r²SCAN+rVV10 run on (101) face of α-cristobalite (SiO2) bearing 4.9 silicon–hydrogen bonds per square nanometer, reaction Si-H* + Hf(NEtMe)4 → Si-Hf(NEtMe)3* + HNEtMe (Hf(NEtMe)4 = tetrakis(ethylmethylamido)hafnium), 1.63 nm² cell finished: length of the new Hf-Si bond in the product = 2.77 Å